{"formula": "bare Pt(111) surface", "case": "surface Pt atom (bonded to 9 Pt, and to C of the adsorbate; 0.2 Å above the adsorbate-free surface's top heavy atom) beside the adsorbed product of the step InMe3 → InMe2* + Me*, areal coverage of 0.94 per square nanometer", "xc": "r²SCAN ΔSCF on r²SCAN+rVV10 geometries", "remark": "its lab check passed, but had no case like this; the program warned about the relaxation's electronic state; the product may have lower forms", "EB(Pt 4f7/2) (EF = 0, calibrated to one experimental line) [eV]": 71.54, "ΔEB(Pt 4f7/2) relative to the substrate line [eV]": 0.48, "initial-state contribution to the Pt 4f7/2 core-level shift relative to the substrate peak [eV]": 0.01, "Pt 4f7/2 core-level shift from the substrate line (final-state part only) [eV]": 0.47}